{"compound": "InCu3O2", "space_group": "R-3m", "system": "neutral In vacancy, 24-atom cell", "method": "GGA-PBE", "D(E) averaged from about 0.4 eV below to about 0.4 eV above EF [states/eV per atom]": 0.178}
{"compound": "Ge₂N₈Si₂SnZr", "space_group": "#6", "system": "B substituting for Ge (B_{Ge}) (site 1 of 2), 1 in 6", "method": "GGA-PBE", "remark": "doubtful: the moment doesn't fit the electron count, so bands are partly filled on this k-mesh", "net spin magnetic moment per cell [μB]": 0.893, "largest on-site spin moment [μB]": 0.249}